First-principles data

Ni3GeS4 (space group Pmm2) by HISS => volume per atom 16.2 Å³/atom